DFT results

compound, space group, case, theory, result
Y3C (yttrium carbide), Immm, "(0 1 3) slab, terminated by a half layer of Y over a half layer of Y, a half layer of C, a half layer of Y, a half layer of Y and Y", r²SCAN+rVV10, outward relaxation of surface Y atoms relative to the slab center -0.34 Å
Sr2MgWO6, I4/m, "(001) surface, ending in half a plane of Sr2O2 over MgWO4", r2SCAN, outward relaxation of surface O atoms relative to the slab center 0.05 Å; outward relaxation of surface Sr atoms relative to the slab center -0.35 Å
monoclinic Gd2SiO5, -, "(1 0 -1) slab, terminated by O over 2 O", r2SCAN, outward relaxation of surface O atoms relative to the slab center -0.04 Å
GeSi15, P-1, "(1 1 3) slab, terminated by GeSi15 over GeSi15", r2SCAN, outward relaxation of surface Ge atoms relative to the slab center 0.63 Å